Q: What does PBEsol at r²SCAN's lattice give for S_P–C_P in zinc blende InP [No. 216] (Cs geometry, charge q = 0)?
A: The average distance between the defect C and its 4 neighbouring In atoms in a supercell of 64 lattice sites sampled at a single k-point is 2.224 Å.